DFT results

- BiSc(BO3)2 (space group #148): r²SCAN electrons per atom (filled shells, Bi 6s) 1.9, band centre from the valence band top (filled shells, Bi 6s) -8.21 eV, electrons per atom (filled shells, Bi 6p) 1.2, band centre from the valence band top (filled shells, Bi 6p) -4.22 eV, electrons per atom (filled shells, Sc 3d) 1.1, band centre from the valence band top (filled shells, Sc 3d) -3.59 eV
- CdZnAsBr (space group #160): r2SCAN+rVV10 electrons per atom (filled shells, As 4p) 4.5, band centre from the Fermi level (filled shells, As 4p) -2.58 eV, electrons per atom (filled shells, Br 4p) 5.6, band centre from the Fermi level (filled shells, Br 4p) -4.76 eV
- LaSb2P (space group #6): r2SCAN+rVV10 electrons per atom (filled shells, P 3p) 3.8, band centre from the Fermi level (filled shells, P 3p) -2.38 eV
- La3RhSn2 (space group #62): r²SCAN electrons per atom (filled shells, La 5d) 2.0, band centre from the Fermi level (filled shells, La 5d) -1.86 eV, electrons per atom (filled shells, La 4f) 0.2, band centre from the Fermi level (filled shells, La 4f) -1.39 eV, electrons per atom (filled shells, Rh 4d) 8.3, band centre from the Fermi level (filled shells, Rh 4d) -2.34 eV
- Sr2FeAmO6 (space group #225): r2SCAN+U electrons per atom (filled shells, O 2p) 5.0, band centre from the valence band top (filled shells, O 2p) -2.85 eV
- CsAlThTe4 (space group #11): r2SCAN+rVV10 electrons per atom (filled shells, Cs 5p) 6.0, band centre from the valence band top (filled shells, Cs 5p) -8.69 eV, electrons per atom (filled shells, Al 3p) 1.9, electrons per atom (filled shells, Th 6d) 2.3, electrons per atom (filled shells, Th 5f) 0.6, band centre from the valence band top (filled shells, Th 5f) -1.45 eV
- Tl2AgLuCl6 (space group #2): r2SCAN+rVV10 electrons per atom (filled shells, Lu 4f) 14, band centre from the valence band top (filled shells, Lu 4f) -3.61 eV, electrons per atom (filled shells, Cl 3p) 5.5, band centre from the valence band top (filled shells, Cl 3p) -2.46 eV
- Ca2SiS4 (space group #11): r²SCAN electrons per atom (filled shells, Si 3p) 2.3, electrons per atom (filled shells, S 3p) 5.0, band centre from the valence band top (filled shells, S 3p) -2.16 eV
- Li3CuCl6 (space group #36): r²SCAN electrons per atom (filled shells, Cu 3d) 9.2, band centre from the valence band top (filled shells, Cu 3d) -3.30 eV, electrons per atom (filled shells, Cl 3p) 5.6, band centre from the valence band top (filled shells, Cl 3p) -1.80 eV
- NaSnS2 (space group #166): r²SCAN electrons per atom (filled shells, Sn 5s) 1.6, band centre from the Fermi level (filled shells, Sn 5s) -6.53 eV, electrons per atom (filled shells, Sn 5p) 1.8, electrons per atom (filled shells, S 3p) 4.8, band centre from the Fermi level (filled shells, S 3p) -3.44 eV
- NaZnInCl6 (space group #163): r2SCAN+rVV10 electrons per atom (filled shells, Zn 3d) 10, band centre from the valence band top (filled shells, Zn 3d) -4.67 eV, electrons per atom (filled shells, In 5s) 0.8, band centre from the valence band top (filled shells, In 5s) -6.03 eV, electrons per atom (filled shells, In 5p) 1.4, electrons per atom (filled shells, Cl 3p) 5.5
- Y2Pd3CuGa4 (space group P-4m2): r²SCAN electrons per atom (filled shells, Ga 4s) 1.2, band centre from the Fermi level (filled shells, Ga 4s) -6.76 eV, electrons per atom (filled shells, Ga 4p) 2.3, band centre from the Fermi level (filled shells, Ga 4p) -2.88 eV
- Zr4P3S (space group #166): r²SCAN electrons per atom (filled shells, Zr 4d) 3.1, band centre from the Fermi level (filled shells, Zr 4d) -3.51 eV, electrons per atom (filled shells, P 3p) 3.8, band centre from the Fermi level (filled shells, P 3p) -4.22 eV, electrons per atom (filled shells, S 3p) 4.7, band centre from the Fermi level (filled shells, S 3p) -5.52 eV
- Cu6AlSn (space group #25): r²SCAN electrons per atom (filled shells, Cu 3d) 9.8, band centre from the Fermi level (filled shells, Cu 3d) -3.40 eV, electrons per atom (filled shells, Al 3p) 2.9, band centre from the Fermi level (filled shells, Al 3p) -3.81 eV, electrons per atom (filled shells, Sn 5s) 1.5, band centre from the Fermi level (filled shells, Sn 5s) -8.25 eV
- C14H18N4O2S2Si (space group #5): r2SCAN+rVV10 electrons per atom (filled shells, N 2p) 3.8, band centre from the valence band top (filled shells, N 2p) -4.63 eV, electrons per atom (filled shells, H 1s) 0.7, band centre from the valence band top (filled shells, H 1s) -5.34 eV, electrons per atom (filled shells, Si 3p) 1.3, band centre from the valence band top (filled shells, Si 3p) -7.59 eV
- Rb2Mg2InCl7 (space group #139): r2SCAN+rVV10 electrons per atom (filled shells, Rb 4p) 6.0, band centre from the valence band top (filled shells, Rb 4p) -9.32 eV, electrons per atom (filled shells, In 5s) 2.0, band centre from the valence band top (filled shells, In 5s) -1.49 eV, electrons per atom (filled shells, In 5p) 0.7, electrons per atom (filled shells, Cl 3p) 5.7